Computed values

FeB-type HfB (Pnma) by r2SCAN+rVV10 -> computed band-gap energy 0.00 eV; vs lab value: HfB (phase not stated): band gap 0 eV (a metal, no gap)